First-principles data

Q: What does r²SCAN give for LaWC2 in Pnma?
A: The DOS at EF is 0.29 per eV per atom.

Task: estimate the r²SCAN result for Ba4AlSi3 in Pmm2.
Answer: bulk elastic modulus 31 GPa

Task: estimate the r2SCAN+U+rVV10 result for K2MnI4 in P21/m.
Answer: net spin moment 0.00 μB per atom

Q: What does r²SCAN give for TaV4Ru5 in P4/mmm?
A: The magnetic polarization J is 0.13 T and the P(EF) is 49 %.

Task: estimate the r²SCAN result for PdAu2Zn in P4/mmm.
Answer: volume-normalised absorption cross-section of a small spherical particle in water over 400–700 nm 18 μm²/μm³ and volume-normalised absorption cross-section of a small spherical particle in water over 700–1350 nm 4.0 μm²/μm³

Task: estimate the r²SCAN result for Sr2NF in I41/amd.
Answer: theoretical electronic band gap 1.44 eV

Q: What does r²SCAN give for YFeC in Imma?
A: The EFG tensor eigenvalue Vzz for Y is -9.14 ×10²¹ V/m², the Y-site field-gradient asymmetry parameter is 0.24, the EFG tensor eigenvalue Vzz for Fe is -8.83 ×10²¹ V/m², the Fe-site field-gradient asymmetry parameter is 0.02, the EFG tensor eigenvalue Vzz for C is -1.24 ×10²¹ V/m² and the C-site field-gradient asymmetry parameter is 0.27.

Q: What does r²SCAN give for V10Fe in C2/m?
A: The 3d-projected electron count per V site in the occupied bands is 4.0, the DOS-weighted average of E − EF over occupied V 3d states is -1.46 eV, the 3d-projected electron count per Fe site in the occupied bands is 6.8 and the DOS-weighted average of E − EF over occupied Fe 3d states is -2.23 eV.